r2SCAN+rVV10 predicts that a film of Rh (001) on Y2O3 (110) (bixbyite type) (remark: this method failed a lab check: a work of adhesion's change between two substrates) has a work of separation of 1.89 J/m2, an adhesion work (no more than twice the surface energy of the metal) of 1.89 J/m2 and a Young's contact angle of 113 degrees.

r2SCAN+rVV10 with HSE06 band edges predicts that WSe2 (0001) on top of InGaSb2 (100) [zincblende (110)] has a valence band discontinuity ΔEv (positive if higher in WSe2) of -0.666 eV and a conduction band discontinuity ΔEc (positive if higher in WSe2) of 0.637 eV.

r2SCAN with hybrid band edges gives the 4H-SiC–amorphous Hf0.5Ta0.5O1.93N0.21 interface (remark: a learned potential made the glass) a hole injection barrier of 1.37 eV.

r2SCAN+rVV10 with HSE06 band edges gives MnO2 (110) on top of InP (100), lattice match 2 a valence band discontinuity ΔEv (positive if higher in MnO2) of -0.700 eV and a conduction band discontinuity ΔEc (positive if higher in MnO2) of -0.307 eV.

DFT (r2SCAN) gives Ta2Ni9Be (P4/mmm) (partner: MgO(001), face: (0 0 1)) a r²SCAN work of adhesion Wad with MgO(001) of 1.02 J/m2.

DFT (r2SCAN) gives La8Co (Fm-3m) a net magnetization of 0.30 μB per atom.

HSE06+SOC predicts that the In0.4375Al0.125Ga0.4375P/GaAs heterojunction, strained to GaAs (110) has a conduction band discontinuity ΔEc (positive if higher in GaAs) of -0.279 eV, a valence band discontinuity ΔEv (positive if higher in In0.4375Al0.125Ga0.4375P) of -0.537 eV, a calculated band gap Eg of In0.4375Al0.125Ga0.4375P of 2.12 eV and a calculated band gap Eg of GaAs of 1.30 eV.

r2SCAN+rVV10 predicts that a film of PtTe2 (0001) on Ta2AlC (0001) has a work of separation of 2.30 J/m2, a minimum interfacial distance of 2.69 Å and a Φ(PtTe2) − Φ(Ta2AlC) of -0.660 eV.

r2SCAN+rVV10 gives a film of BaSrTi2O6 (110) [perovskite (100)] on Ba3GeO (010) a minimum interfacial distance of 1.77 Å.

r2SCAN+rVV10 with HSE06 band edges gives Ag2GeO3 (001) on top of Ca4Sb2O (001) a valence band discontinuity ΔEv (positive if higher in Ag2GeO3) of -1.32 eV and a conduction band discontinuity ΔEc (positive if higher in Ag2GeO3) of -1.45 eV.

r2SCAN+rVV10 gives a film of Ir (001) on Ga2O3 (100) (β-gallia structure) (remark: this method failed a lab check: a work of adhesion's change between two substrates) a work of separation of 1.16 J/m2, an adhesion work (no more than twice the surface energy of the metal) of 1.16 J/m2 and a Young's contact angle of 132 degrees.

r2SCAN+rVV10 with HSE06 band edges predicts that hexagonal BN (0001) on top of MgS (100) has a valence band discontinuity ΔEv (positive if higher in BN) of -0.793 eV and a conduction band discontinuity ΔEc (positive if higher in BN) of 0.890 eV.

r2SCAN+rVV10 gives a film of TbHg (111) on Ag3Sn (100) a work of separation of 1.93 J/m2, a minimum interfacial distance of 2.86 Å and a Φ(TbHg) − Φ(Ag3Sn) of -1.88 eV.

r2SCAN+rVV10 predicts that P63/mcm Nb5N6(0001) on P6/mmm MgB2(0001) has a work of separation of 3.47 J/m2, a minimum interfacial distance of 2.53 Å and a Φ(Nb5N6) − Φ(MgB2) of -2.52 eV.

r2SCAN+rVV10 predicts that a film of LaOF (100) on BP (110) has a work of separation of 0.356 J/m2, a minimum interfacial distance of 3.11 Å and an interface dipole barrier of -0.639 eV.

r2SCAN+rVV10 gives a film of BiAlO3 (11-20) on YAlO3 (001) a work of separation of 3.52 J/m2, a minimum interfacial distance of 1.88 Å and an interface dipole barrier of 0.401 eV.

r2SCAN+rVV10 gives a film of ilmenite-type CaSnO3 (01-12) on cubic ZrO2 (111) a work of separation of 1.48 J/m2, a minimum interfacial distance of 2.02 Å and an interface dipole barrier of -1.37 eV.

r2SCAN with HSE06 band edges predicts that amorphous HfO2 with a Mg3Zr overlayer (remark: a learned potential made the glass; doubtful) has a barrier height ΦBp of 4.59 eV.

a dielectric-dependent hybrid+SOC gives the Ba0.5Ca0.5ZrO3/Ba0.5Sr0.5Zr0.75Sn0.25O3 heterojunction, strained to La0.5Bi0.5In0.5Y0.5O3 (001) (remark: this method failed a lab check: barrier for electrons) a conduction band discontinuity ΔEc (positive if higher in Ba0.5Sr0.5Zr0.75Sn0.25O3) of 0.261 eV.

r2SCAN+rVV10 predicts that a film of NiSi (111) on PbSe (100) (remark: this method failed a lab check: work of separation) has a work of separation of 1.40 J/m2.

DFT (r2SCAN) gives the (20-21) surface of MnPdGe (P-62m) a surface energy of 1.14 J/m2.

r2SCAN+rVV10 gives a film of PtSi (101) on CaCd2P2 (0001) (remark: this method failed a lab check: work of separation) a work of separation of 1.30 J/m2.

r2SCAN+rVV10 predicts that a film of ZrC (100) on ErAuSn (100) has a minimum interfacial distance of 2.11 Å and an interface dipole barrier of 0.149 eV.

r2SCAN+rVV10 with HSE06 band edges predicts that the Au (111)/CaMg2As2 (0001) contact (remark: this method failed a lab check: a barrier's change between two metals on one substrate) has a barrier height ΦBn of 1.28 eV and a barrier height ΦBp of 0.566 eV.

r2SCAN+rVV10 predicts that a film of Al (111) on GaPO4 (10-12), lattice match 2 has a minimum interfacial distance of 1.81 Å and an interface dipole barrier of -2.63 eV.

r2SCAN+rVV10 with HSE06 band edges predicts that Pmc21 AlGaN2(010) [wurtzite (10-10)] on Fm-3m PbSe(100) has a valence band discontinuity ΔEv (positive if higher in AlGaN2) of -1.72 eV and a conduction band discontinuity ΔEc (positive if higher in AlGaN2) of 2.36 eV.

r2SCAN+rVV10 predicts that a film of Ni3P (110) on TiN (100) has a work of separation of 2.46 J/m2, a minimum interfacial distance of 1.96 Å and a Φ(Ni3P) − Φ(TiN) of 2.05 eV.

HSE06 with r2SCAN's spin-orbit shift gives GaS on HfNBr a calculated band gap Eg of HfNBr of 2.97 eV and a calculated band gap Eg of GaS of 3.30 eV.

r2SCAN+rVV10 with HSE06 band edges predicts that 1L ZrSe2 on a PtTe2 electrode (remark: this method failed a lab check: a barrier's change between two contacts, against spectra) has a barrier height ΦBn of 0.226 eV and a barrier height ΦBp of 0.817 eV.

r2SCAN+rVV10 predicts that I4/mmm Ba2SnO4(001) on P-3m1 Ge2As2Te5(0001) has a work of separation of 0.342 J/m2, a minimum interfacial distance of 3.17 Å and an interface dipole barrier of -0.709 eV.

r2SCAN+rVV10 with HSE06 band edges gives the Ni3Se2 (10-11)/Ca4Bi2O (001) contact (remark: this method failed a lab check: a barrier's change between two metals on one substrate) a barrier height ΦBn of 0.979 eV and a barrier height ΦBp of -0.0564 eV.

r2SCAN+rVV10 gives a film of Si2CN4 (100) on CaO (100) a work of separation of 1.61 J/m2, a minimum interfacial distance of 1.70 Å and an interface dipole barrier of 3.59 eV.